We ran LDA on C22H14N2 (P21/c) (at 3 GPa) and found that its computed direct band gap is 1.929 eV.

When Ta$_{5}$Pt (C2/m, #12) is calculated with PET-OMAD-S (machine-learned potential) (remark: without LO-TO splitting), the highest phonon wavenumber at q = 0 (without LO–TO splitting) is 183 cm⁻¹.